## LuCo2Ge2 (space group No. 69)
HSEsol results
density of electronic states g(E) within roughly 0.4 eV on either side of the Fermi level: 0.248 states/eV per atom

## Ta (space group No. 229)
WC results
density of electronic states g(E) within roughly 0.4 eV on either side of the Fermi level: 1.360 states/eV per atom